DFT results

At the rVV10 level, a sheet of ZrSnS3Se [Pmn21] (3 layers) (remark: doubtful) shows an EA of 6.28 eV.
At the DFT (PBEsol) level, InScN₂ [Pmc2₁, #26] shows a bulk modulus K of 139 GPa.
At the r²SCAN+SOC level, Zn_Ga in Ga₃In₂NiY₃ [P31m, #157] (site fraction 1/9) shows a DOS within ~0.4 eV of EF of 0.354 states/eV per atom.
At the DFT (r2SCAN) level, the (100) surface of CoCuAl [P21/m] (7.7 Å film) (remark: doubtful: the cells may be in different spin or electronic states, so their differences needn't come from the stated change) shows an electron work function of 4.49 eV.
At the hybrid DFT (HSE06) level, the Cu₂AuMg(100) surface [I4/mmm, #139] (5.8 Å slab) shows a theoretical Eg of 0.00 eV.
At the DFT (PBEsol) level, FePd3 [R-3m] shows an average volume per atom of 13.9 A^3/atom.
According to DFT (r2SCAN), a neutral Ga vacancy in ScTi2Ga4 [I4/mmm] (28-atom cell, from the pure elements) has a defect formation energy of 2.31 eV.
According to DFT (r2SCAN), Sn substituting for P in MgGeP2 [I-42d] (1 in 16) has an a of 5.805 Å, a c of 10.72 Å, an average bond length at the dopant site (4 nearest neighbors) of 2.697 Å and a relative change in volume per atom of 2.382 %.
At the DFT (r2SCAN) level, In_Sn in SnGe₉Si₂ [P-4m2, #115] (site fraction 1/4) shows an a of 4.019 Å, a c of 17.24 Å, an average bond length at the dopant site (4 nearest neighbors) of 2.597 Å and a relative change in volume per atom of -0.075 %.
At the DFT (PBEsol) level, the La₃P₂S(11-20) surface [P-3m1, #164] (10.5 Å slab) shows a surface energy γ of 1.26 J/m².
According to DFT (r2SCAN), Ag4TeSeS4 [Cm] has a DOS within ~0.4 eV of EF of 0.453 states/eV per atom.
According to DFT (PBEsol), AlCo₃Nb₂ [P6₃/mmc, #194] has a C33 of 373.2 GPa, a C44 of 52.41 GPa, a Poisson's ratio (Voigt–Reuss–Hill average) of 0.323, a longitudinal sound velocity vl (polycrystalline) of 6.405 km s⁻¹, an isotropic aggregate VS of 3.274 km s⁻¹ and a Debye characteristic temperature from elastic data of 466.3 K.